Calculated properties

Compound & System & Theory & Remark & Calculated mean energy of the majority-spin Ge p level in the gap above the valence band edge [eV] & Calculated lower band edge of the majority-spin Ge p defect band within the gap, above E$_V$ [eV] & Calculated top of the majority-spin Ge p level in the gap above the valence band edge [eV] & Occupied fraction of the majority-spin Ge p-derived defect level in the energy gap [%] & Majority-spin Ge p gap-level weight on Ge [%] \\
\hline
cubic BN (F-43m) with Ge on 1.56% of the N sites (1.3×10²¹ cm⁻³) & periodic array of neutral dopants, at the undoped r2SCAN lattice, site symmetry 3m, no spin-orbit coupling & TASK on r²SCAN geometries & not checked against measurements; another form is close in energy, and other methods may prefer it & 1.75 & 1.46 & 2.04 & 100 & 34 \\